DFT results

Q: What does DFT (PBEsol) give for BiMgS2I (space group C2/m, monoclinic) (remark: doubtful: differences from other cells or methods may come from unequal k-meshes, smearings or other settings)?
A: The mean electronic relative permittivity is 8.479.

Task: estimate the DFT (PBEsol) result for PbIn2ICl5 (space group P1, triclinic).
Answer: mean electronic relative permittivity 4.480 and long-wavelength refractive index (mean over directions) 2.117

Q: What does r²SCAN+D3(BJ)-ATM give for rhombohedral perovskite potassium niobate?
A: The mean electronic relative permittivity is 4.938, the long-wavelength refractive index (mean over directions) is 2.222 and the birefringence (extraordinary less ordinary index) is -0.091.
In experiments on KNbO3 (Amm2), the electronic permittivity is 4.5 (single crystal, at 1060 nm, square of refractive index at 1.06 um) and the refractive index is 2.33 (at 633 nm). In experiments on KNbO3 (orthorhombic, Amm2), the size of the birefringence is 0.1789 (single crystal, at 532 nm).

Task: estimate the DFT (r2SCAN) result for CdMg2Be3Se6 (space group C2, monoclinic).
Answer: mean electronic relative permittivity 5.300 and long-wavelength refractive index (mean over directions) 2.302

Q: What does DFT (r2SCAN) give for Pb4STe3 (space group C2/m, monoclinic) (under uniaxial strain of +1.5% in the [010] direction) (remark: doubtful)?
A: The mean electronic relative permittivity is 20.21 and the long-wavelength refractive index (mean over directions) is 4.495.

Q: What does r²SCAN+D3(BJ) give for ZnAl2SnN4 (space group I-4)?
A: The mean electronic relative permittivity is 5.294, the long-wavelength refractive index (mean over directions) is 2.301 and the birefringence (extraordinary less ordinary index) is -0.016.

Q: What does DFT (PBEsol) give for InAuTe2 (space group P1, triclinic) ((001) plane strained biaxially by +0.8%) (remark: doubtful)?
A: The mean electronic relative permittivity is 15.70 and the long-wavelength refractive index (mean over directions) is 3.962.
Experimentally, InAuTe2 (amorphous) has a refractive index of 3.8 (film, at 650 nm).

Q: What does DFT (PBEsol) give for Ag2SiS3 (space group Cc, monoclinic) (pressure: 6 GPa)?
A: The mean electronic relative permittivity is 7.917 and the long-wavelength refractive index (mean over directions) is 2.814.

Task: estimate the DFT (r2SCAN) result for AuGaSnS4 (space group I-4) (on the lattice of AgGaSnS4) (remark: doubtful).
Answer: mean electronic relative permittivity 7.353 and long-wavelength refractive index (mean over directions) 2.712

Task: estimate the DFT (PBEsol) result for KLiZnTe2 (space group I-4m2).
Answer: mean electronic relative permittivity 6.353, long-wavelength refractive index (mean over directions) 2.521 and birefringence (extraordinary less ordinary index) -0.150

Q: What does r²SCAN+D3(BJ)-ATM give for LiIrSe2 (space group P-3m1) (remark: doubtful)?
A: The mean electronic relative permittivity is 12.81 and the long-wavelength refractive index (mean over directions) is 3.579.

Q: What does DFT (r2SCAN) give for Rb2Cs2OIBr (space group I4mm, tetragonal)?
A: The mean electronic relative permittivity is 2.732 and the long-wavelength refractive index (mean over directions) is 1.653.

Task: estimate the r²SCAN+D3(BJ)-ATM result for gallium phosphide (GaP) (space group P42/mnm, tetragonal).
Answer: mean electronic relative permittivity 8.833 and long-wavelength refractive index (mean over directions) 2.972
Experimentally, GaP (F-43m) has an electronic permittivity of 9.1 (300 K) and a refractive index of 3.3 (300 K).

Task: estimate the DFT (PBEsol) result for GaInZn4O7 (space group P63/mmc, hexagonal) ((11-20) plane strained biaxially by -1.2%) (remark: doubtful).
Answer: mean electronic relative permittivity 4.759 and long-wavelength refractive index (mean over directions) 2.181

Q: What does PBEsol+D3(BJ) give for TlCaO6Br (space group P312, trigonal) (at the lattice parameters of CaTlO6I) (remark: doubtful)?
A: The mean electronic relative permittivity is 4.692 and the long-wavelength refractive index (mean over directions) is 2.166.

Task: estimate the DFT (PBEsol) result for Zn2SSe (space group P-4m2, tetragonal) ((001) plane strained biaxially by +2.4%).
Answer: mean electronic relative permittivity 6.802, long-wavelength refractive index (mean over directions) 2.608 and birefringence (extraordinary less ordinary index) -0.048

Task: estimate the DFT (PBEsol) result for HfBaSe3 (space group R-3c, rhombohedral) (remark: doubtful).
Answer: mean electronic relative permittivity 11.88 and long-wavelength refractive index (mean over directions) 3.447

Q: What does DFT (LDA) give for Cu2TeBr6 (space group R-3, rhombohedral)?
A: The mean electronic relative permittivity is 6.287 and the long-wavelength refractive index (mean over directions) is 2.507.

Task: estimate the DFT (PBEsol) result for InFrSe2 (space group R-3m, rhombohedral) (remark: doubtful).
Answer: mean electronic relative permittivity 7.738 and long-wavelength refractive index (mean over directions) 2.782

Q: What does DFT (PBEsol) give for K2Fr4I5Br (space group C2/m, monoclinic)?
A: The mean electronic relative permittivity is 2.954 and the long-wavelength refractive index (mean over directions) is 1.719.

Task: estimate the DFT (PBEsol) result for Zn2Cd2Mg2Te5Se (space group C2, monoclinic) (remark: doubtful).
Answer: mean electronic relative permittivity 7.567 and long-wavelength refractive index (mean over directions) 2.751

Task: estimate the AK13 result for ScCsTe2 (space group P63/mmc, hexagonal).
Answer: mean electronic relative permittivity 6.155 and long-wavelength refractive index (mean over directions) 2.481

Q: What does DFT (LDA) give for ZnMg4Se5 (space group I4/m, tetragonal) (remark: doubtful)?
A: The mean electronic relative permittivity is 7.864 and the long-wavelength refractive index (mean over directions) is 2.804.

Q: What does DFT (PBEsol) give for ZnCd2BeSe4 (space group R3m, rhombohedral) (remark: doubtful)?
A: The mean electronic relative permittivity is 7.375, the mean lattice thermal conductivity at 300 K is 3.474 W/(m K), the lattice thermal conductivity across the c axis at 300 K is 4.042 W/(m K), the lattice thermal conductivity along the c axis at 300 K is 2.337 W/(m K), the mean lattice thermal conductivity at 300 K with a single isotope of each element is 3.552 W/(m K) and the long-wavelength refractive index (mean over directions) is 2.716.

Task: estimate the r²SCAN+D4 result for Zn4Se3Te (space group I-42m, tetragonal).
Answer: mean electronic relative permittivity 6.805 and long-wavelength refractive index (mean over directions) 2.609

Task: estimate the DFT (LDA) result for LaAuO2 (space group R-3m).
Answer: mean electronic relative permittivity 5.128, long-wavelength refractive index (mean over directions) 2.264 and birefringence (extraordinary less ordinary index) -0.011

Q: What does DFT (PBEsol) give for Zn2Be3SeTe4 (space group R3m, rhombohedral) (under uniaxial strain of -2.25% in the [11-20] direction, other dimensions fixed) (remark: doubtful)?
A: The mean electronic relative permittivity is 7.863 and the long-wavelength refractive index (mean over directions) is 2.804.

Q: What does r²SCAN+D3(BJ)-ATM give for Ga3Pt2PdZr3Li3 (space group Imm2, orthorhombic)?
A: The mean electronic relative permittivity is 17.14 and the long-wavelength refractive index (mean over directions) is 4.140.

Q: What does DFT (r2SCAN) give for ZrSnI5Cl (space group P1, triclinic)?
A: The mean electronic relative permittivity is 6.140 and the long-wavelength refractive index (mean over directions) is 2.478.

Q: What does DFT (PBEsol) give for AuScF4 (space group P4/mmm, tetragonal) (remark: doubtful)?
A: The mean electronic relative permittivity is 3.793 and the long-wavelength refractive index (mean over directions) is 1.948.

Q: What does DFT (PBEsol) give for Ag3CsBr4 (space group Pm-3m, cubic) (remark: doubtful)?
A: The mean electronic relative permittivity is 5.275 and the long-wavelength refractive index (mean over directions) is 2.297.

Q: What does PBEsol+U give for tausonite (STO)?
A: The mean electronic relative permittivity is 5.630, the long-wavelength refractive index (mean over directions) is 2.373 and the birefringence (extraordinary less ordinary index) is 0.000.
Experimentally, SrTiO3 (Pm-3m) has an electronic permittivity of 6.1 (from refractive index squared) and a refractive index of 2.409 (single crystal, at 589 nm, Verneuil boule). Experimentally, SrTiO3 (phase not stated) has a size of the birefringence of 0.001 (single crystal, 99% 18O-substituted, ferroelectric, approximate low-temperature maximum, zero field, rotating analyzer).